Simulation summary

| compound | symmetry | method | result |
|---|---|---|---|
| orthorhombic CaSrBa2Sb2O | Immm, #71 | r2SCAN+rVV10 | √⟨u²⟩ per Cartesian component for Ba at 0 K 0.041 Å; √⟨u²⟩ per Cartesian component for Sr at 0 K 0.042 Å; √⟨u²⟩ per Cartesian component for Ca at 0 K 0.054 Å; √⟨u²⟩ per Cartesian component for Sb at 0 K 0.040 Å; √⟨u²⟩ per Cartesian component for O at 0 K 0.069 Å |
| cubic WCsF7 | Pa-3, #205 | r2SCAN meta-GGA | √⟨u²⟩ per Cartesian component for Cs at 0 K 0.051 Å; √⟨u²⟩ per Cartesian component for W at 0 K 0.041 Å; √⟨u²⟩ per Cartesian component for F at 0 K 0.078 Å |
| monoclinic NbAlO4 | P2/c, #13 | r2SCAN meta-GGA | √⟨u²⟩ per Cartesian component for Al at 0 K 0.043 Å; √⟨u²⟩ per Cartesian component for Nb at 0 K 0.032 Å; √⟨u²⟩ per Cartesian component for O at 0 K 0.051 Å |
| monoclinic YGeF7 | P21/c, #14 | r2SCAN meta-GGA | √⟨u²⟩ per Cartesian component for Y at 0 K 0.035 Å; √⟨u²⟩ per Cartesian component for Ge at 0 K 0.034 Å; √⟨u²⟩ per Cartesian component for F at 0 K 0.062 Å |